PBE0-D3(BJ)//ωB97X-D3(BJ) gives the vapor-phase ligand metathesis of SiCl3CH3 with Al(CH3)3 giving SiCl2(CH3)2 and Al(CH3)2Cl (remark: not checked against measurements) a Δ‡H at 298 K (singlet PES, referenced to separated reactants) of 67.6 kJ mol⁻¹.